Computed values

We ran DFT-r2SCAN on CCo2La2Sn [Immm] (remark: The state that began with all its spins parallel has moments of quite other sizes, and lies 21 meV per spin above this order in r2SCAN, which is far less than in the model. So its spins don't follow the model, and none of these values can be relied on) and found that its Weiss temperature is -4.8 K. We ran DFT-r2SCAN on the Mössbauer signal from 197Au nuclei in Al2AuPd8 [C2/m] and found that its Au quadrupole splitting is -0.54 mm/s, its Au-site V_zz is -4.70 ×10²¹ V/m² and its gold electric field gradient (EFG) asymmetry parameter is 0.74. When BiO6Sr4 [R-3c] is calculated with DFT-r2SCAN, the E_above_hull is 92 meV per atom, the cohesive energy per atom is 4.86 eV atom⁻¹ and the heat of formation with spin-orbit effects included is -2.411 eV atom⁻¹. When the Mössbauer signal from 193Ir nuclei in CaGe2IrPt [I-4m2] is calculated with DFT-r2SCAN, the Ir quadrupole splitting is -1.36 mm/s, the Ir-site V_zz is -8.80 ×10²¹ V/m² and the iridium electric field gradient (EFG) asymmetry parameter is 0.00. When La2GeSi [Pmc21] is calculated with DFT-r2SCAN, the Ge-site V_zz is -9.84 ×10²¹ V/m², the germanium electric field gradient (EFG) asymmetry parameter is 0.56, the magnitude of the Ge quadrupole coupling constant is 46.6 MHz, the highest nuclear quadrupole resonance frequency of germanium is 7.57 MHz, the Si-site V_zz is -4.06 ×10²¹ V/m² and the silicon electric field gradient (EFG) asymmetry parameter is 0.58. When CrCsF6Rb2 [P-1] is calculated with r2SCAN + spin-orbit coupling, the Cr orbital magnetic moment (spin quantization axis along [1 −0.11 0.24]) is -0.025 μB and the Cr orbital magnetic moment (spin quantization axis along [−0.40 1 −0.09]) is -0.025 μB. We ran DFT-r2SCAN on AlLa4Mg3 [P4/mmm] and found that its plasma frequency is 2.33 eV, its √⟨v_F²⟩ is 2.84 ×10⁵ m/s, its electrical resistivity times electron MFP is 29.3 ×10⁻¹⁶ Ω m², its ħω_p,min is 1.77 eV, its largest intraband plasma frequency is 2.56 eV and its figure of merit ρλ along the optimal transport axis is 23.6 ×10⁻¹⁶ Ω m². When a V_Nb center in GaNbO6Sr2 [I4/m] is calculated with r2SCAN with HSE06 band edges, the no. of unpaired electrons for defect charge 0 is 1.